{"compound": "monoclinic ZrO2", "system": "complex of zirconium-site tantalum and hydrogen at an interstitial site (Ta_Zr–H_i), charge -1, spin 1/2, about C1 symmetry, nucleus: Zr with 7 O at 2.07 to 2.26 Å, 3.53 Å from the atom with the most spin", "method": "HSE06 hybrid DFT", "remark": "hardly checked against measurements for such a metal; the isotropic part lacks core polarization", "⁹¹Zr anisotropic hyperfine coupling constant b (A∥ = a + 2b) [MHz]": -0.31}
{"compound": "HfZrO4", "space_group": "Pc", "system": "N on O's site next to Ta on Hf's site, polar orthorhombic phase, Hf and Zr in alternate (001) planes, charge -1, spin 1/2, on the O site with 2 Hf and 2 Zr at a mean 2.19 Å, about C1 symmetry, nucleus: Zr with 6 O at 2.07 to 2.28 Å and 1 N at 2.09 Å, 3.42 Å from the atom with the most spin", "method": "PBEsol on HSE06 geometries", "remark": "hardly checked against measurements for such a metal; the isotropic part lacks core polarization", "⁹¹Zr anisotropic hyperfine coupling constant b (A∥ = a + 2b) [MHz]": 0.58}
{"compound": "zircon-type ZrSiO4", "system": "complex of zirconium-site lanthanum and zirconium-site lanthanum (La_Zr–La_Zr), charge +2, spin 2, about C2 symmetry, nucleus: Zr with 8 O at 2.05 to 2.30 Å, 2.11 Å from the atom with the most spin, mean of 2 alike", "method": "HSE06 hybrid DFT", "remark": "the defect's images may have set the spin's place; the isotropic part lacks core polarization", "⁹¹Zr anisotropic hyperfine coupling constant b (A∥ = a + 2b) [MHz]": 0.13}